Simulation summary

Fe3Ti2As2 [R3m] by r2SCAN meta-GGA => formation enthalpy -0.38 eV atom⁻¹
RhSc6Te2 [P-62m] by r2SCAN meta-GGA => density of electronic states at ε_F 0.91 per eV per atom
TaMn4Pt15 [P4/mmm] by r2SCAN meta-GGA => mean Bader basin volume V_Bader of Ta 11.4 Å3, mean Bader basin volume V_Bader of Mn 9.7 Å3, mean Bader basin volume V_Bader of Pt 16.8 Å3
Ca3Zn2Al9 [Immm] by r2SCAN meta-GGA => average Bader charge of Ca 1.30 e, average Bader charge of Zn -0.89 e, average Bader charge of Al -0.24 e